DFT results

DFT-r2SCAN run on ordered Ba0.5Ca0.5O2 (space group P-1, triclinic) finished: net magnetic moment = 0.00 μB per atom
r2SCAN+rVV10 run on Ag2InGaS4 (space group I-4), (211) surface finished: surface energy = 0.69 J/m²
DFT-r2SCAN run on Sr2Al3 intermetallic (space group Fdd2, orthorhombic) finished: density = 3.05 g/cm³, energy above competing phases = 64 meV/atom, cohesive energy = 3.10 eV/atom, states at Fermi level = 0.65 per eV per atom
DFT-r2SCAN run on YNiSb (yttrium nickel antimonide) (space group F-43m, cubic), (100) slab, NM calculation finished: work function = 3.35 eV
PET-MAD run on famatinite Cu3SbS4 (space group I-42m), (102) surface finished: adsorption energy of whole H2O by a learned potential, which relaxed the structures = -0.54 eV
DFT-r2SCAN run on Sr3WN3 (space group P63/m) finished: density = 5.56 g/cm³, energy above competing phases = 39 meV/atom, cohesive energy = 4.94 eV/atom, states at Fermi level = 0.12 per eV per atom
RPBE run on Ti2NbAl (space group Cmcm), (110) surface (remark: on (110), next to Al, Nb and Ti) finished: barrier to splitting adsorbed N2 in RPBE = 0.99 eV, energy of N2's fragments side by side in RPBE = -2.99 eV
r2SCAN, from the Fermi surface run on UV2Al20 (space group Fd-3m) finished: mean plasma frequency = 2.12 eV
DFT-r2SCAN run on Pd6SnSb (palladium tin antimonide) (space group P4/mmm, tetragonal) finished: formation energy = -0.43 eV per atom
DFT-r2SCAN run on Gd2W4O15 (gadolinium tungsten oxide) (space group P-1, triclinic) finished: formation energy = -2.72 eV per atom
r2SCAN for the defects, against the other code's G0W0 band edges run on BaCaO2 (space group Pnma) finished: p-type doping limit above G0W0's valence-band top = 0.68 eV, n-type doping limit below G0W0's conduction-band bottom = 0.03 eV
DFT-r2SCAN run on MnFe3Ni6 (space group P21/m) finished: shear modulus = 88 GPa, Young's modulus = 228 GPa